clean Si(100)-p(2×2) buckled-dimer surface after addition of 1.7 Br atoms per nm², recoil ejection of Br from the surface, PKA: outermost Br with 1 Br–Si bond to the surface, E_PKA = 4.976 eV, direction: outward normal, cell: 1.18 nm², temperature: 0 K, one trajectory by r2SCAN molecular dynamics → force pulling the Br back (at 16 fs) 2.26 eV/Å, force pulling the Br back (at 34.28 fs) 2.16 eV/Å, force pulling the Br back (at 52.32 fs) 1.85 eV/Å, force pulling the Br back (at 80.14 fs) 1.20 eV/Å, force pulling the Br back (at 111.94 fs) 0.47 eV/Å, force pulling the Br back (at 147.71 fs) 0.24 eV/Å